Computed values

crystal & symmetry & method & DOS at the Fermi level [per eV per atom] \\
\hline
SnGa2Y & P4/mmm & r²SCAN & 0.47 \\
HfN & P6_3/mmc & r²SCAN & 0.10 \\